DFT results

crystal, symmetry, case, experiment, functional, remark, work function [eV]
NbNi3, Pmmn, "(100) surface, 8.4 Å film", -, r2SCAN+rVV10, -, 4.85
PtNiGeSi, -, "(010)-oriented film, about 12 Å thick, with palladium in place of the outermost platinum", -, DFT-r2SCAN, -, 4.32
CoCu, P-6m2, "(11-20) surface plane, thickness t = 7.4 Å", -, RPBE, -, 4.23
niobium disulphide, R-3m, "ultrathin sheet, 1-layer", -, DFT (LDA), -, 5.57
Sr4As2O, -, "(100)-oriented film, around 7 Å in thickness, indices relative to the ordered structure's axes, outermost Sr exchanged for Pb", -, DFT (LDA), -, 3.59
W2MoN3, P-62m, "(10-10) surface, 4.3 Å film", -, DFT-r2SCAN, -, 4.53
HfSeTe, P3m1, "ultrathin sheet, 3 monolayers", -, optB88-vdW, doubtful, 4.92
AuCuSnBi, P3m1, "(11-20) surface, 4.4 Å film", -, DFT-PBEsol, doubtful, 4.35
L10 NiPt, P4/mmm, "(110) surface plane, thickness t = 11.5 Å", -, DFT-PBE, -, 5.27
InSbSeTe2, R3m, "ultrathin sheet, 2 monolayers", -, PBEsol+D3(BJ), doubtful, 4.41
Si5C2Ge3, I-4m2, "(100) surface plane, thickness t = 5.4 Å", -, DFT-PBE, -, 4.94
Co2NiSi6, P-3m1, "(11-20) surface, 5.7 Å film", -, DFT-PBE, -, 4.82
AuAg3, Pmmn, "(001) surface, 10.0 Å film", -, DFT-PBE, -, 4.59
1T-platinum diselenide, -, "ultrathin sheet, 5 monolayers", -, PBE+D3(BJ), -, 4.79
C40 CrSi2, P6222, "(0001) surface, 8.5 Å film", CrSi2 (P6222): work function 3.7 eV, DFT-PBEsol, doubtful, 4.23
AgCrSeTe, R3m, "(11-20) surface, 8.6 Å film", -, DFT-PBEsol, -, 5.08